Calculated properties

Crystal & Symmetry & Case & Theory & Result \\
\hline
AuSbTe$_{2}$ & Cmmm & iodine on the tellurium site, substituted fraction x = 1/16 & r²SCAN & density of states within about 0.4 eV of the Fermi level 0.438 states/eV per atom \\
MgLa$_{3}$O & Pm-3m & neutral missing magnesium atom, periodic cell with 40 atoms & LDA & density of states within about 0.4 eV of the Fermi level 0.862 states/eV per atom \\
CaAuZn$_{2}$Ge & I4mm & neutral calcium-on-gold antisite, periodic cell with 25 atoms & r2SCAN+SOC & density of states within about 0.4 eV of the Fermi level 0.306 states/eV per atom \\
Sc$_{3}$Bi$_{2}$Se & C2/m & sulfur on the selenium site, substituted fraction x = 1/6 & r²SCAN & density of states within about 0.4 eV of the Fermi level 0.441 states/eV per atom \\
full-Heusler MnRh$_{2}$Si & - & - & LDA & density of states within about 0.4 eV of the Fermi level 0.616 states/eV per atom; spin polarisation near the Fermi level -14.69 %; largest spin moment on one atom 3.405 μB; magnetocrystalline anisotropy (positive for an easy axis) 0.000 meV/atom; magnetocrystalline anisotropy per volume (positive for an easy axis) 0.000 MJ/m³; orbital moment of the most magnetic element 0.034 μB \\
Cu3Au-type PtCu$_{3}$ & - & bismuth on the platinum site, substituted fraction x = 1/8 & HSE06 & density of states within about 0.4 eV of the Fermi level 0.203 states/eV per atom \\
Y$_{3}$Sb$_{2}$S & P-3m1 & lead on the antimony site, substituted fraction x = 1/8 & r²SCAN & density of states within about 0.4 eV of the Fermi level 0.269 states/eV per atom \\
ZrTa$_{2}$SiC$_{4}$ & P3m1 & yttrium on the zirconium site, substituted fraction x = 1/4 & PBEsol & density of states within about 0.4 eV of the Fermi level 0.423 states/eV per atom \\